Computed values

hP12-WB2 [P63/mmc], Fe substituting for W, 1 in 16; HSE06; average DOS within approximately ±0.4 eV of the Fermi level 0.215 states/eV per atom; spin polarization P close to the Fermi level -2.18 %; net μ<sub>spin</sub> per cell 2.936 μ_B; maximum local spin moment 3.110 μ_B
Mg<sub>4</sub>Rh<sub>2</sub>PtAu [No. 166], neutral missing rhodium atom (v<sub>Rh</sub>), 32-atom supercell; HSEsol; average DOS within approximately ±0.4 eV of the Fermi level 0.235 states/eV per atom
SrAu2ZnSn [I-4m2]; rev-vdW-DF2; average DOS within approximately ±0.4 eV of the Fermi level 0.447 states/eV per atom
LaFeRuGe<sub>2</sub> [No. 119], neutral carbon interstitial (C<sub>i</sub>), 25-atom supercell; r²SCAN; average DOS within approximately ±0.4 eV of the Fermi level 0.575 states/eV per atom
V<sub>3</sub>Pd<sub>2</sub> [No. 139], tungsten on the vanadium site (W<sub>V</sub>) (13-fold site), 1-in-15 replacement; PBEsol; average DOS within approximately ±0.4 eV of the Fermi level 0.876 states/eV per atom
Sc<sub>3</sub>RuAg<sub>2</sub> [No. 123], neutral missing scandium atom (v<sub>Sc</sub>) (14-fold site), 24-atom supercell; WC; average DOS within approximately ±0.4 eV of the Fermi level 0.643 states/eV per atom
TaCoAl<sub>5</sub> [No. 123], ruthenium on the cobalt site (Ru<sub>Co</sub>), 1-in-4 replacement; HSE06; average DOS within approximately ±0.4 eV of the Fermi level 0.350 states/eV per atom
Ta<sub>7</sub>Ru<sub>6</sub>B<sub>8</sub> [No. 175], carbon on the boron site (C<sub>B</sub>) (6-fold site), 1-in-16 replacement; HISS; average DOS within approximately ±0.4 eV of the Fermi level 0.270 states/eV per atom
Ba<sub>3</sub>CaRh<sub>2</sub>O<sub>9</sub> [No. 164], aluminum on the rhodium site (Al<sub>Rh</sub>), 1-in-4 replacement; HSE06 (remark: doubtful: the cell isn't fully relaxed); average DOS within approximately ±0.4 eV of the Fermi level 0.079 states/eV per atom; spin polarization P close to the Fermi level -72.93 %; net μ<sub>spin</sub> per cell 8 μ_B; maximum local spin moment 1.417 μ_B
UIr<sub>2</sub>Ge<sub>2</sub> [No. 139], palladium on the iridium site (Pd<sub>Ir</sub>), 1-in-10 replacement; PBEsol (remark: not the ground state); average DOS within approximately ±0.4 eV of the Fermi level 1.546 states/eV per atom; spin polarization P close to the Fermi level 63.33 %; net μ<sub>spin</sub> per cell 11.22 μ_B; maximum local spin moment 1.979 μ_B
Al2 C1 Mn2 Y1 [No. 123], neutral point defect V_Mn, 24-atom supercell; PBEsol+SOC; average DOS within approximately ±0.4 eV of the Fermi level 0.595 states/eV per atom; net μ<sub>spin</sub> per cell 7.724 μ_B; maximum local spin moment 1.898 μ_B; largest absolute orbital contribution to an atom's magnetic moment 0.027 μ_B
MnGaGe [No. 129], chromium on the manganese site (Cr<sub>Mn</sub>), 1-in-8 replacement; PBEsol; average DOS within approximately ±0.4 eV of the Fermi level 0.528 states/eV per atom; spin polarization P close to the Fermi level -31.72 %; net μ<sub>spin</sub> per cell 14.62 μ_B; maximum local spin moment 1.939 μ_B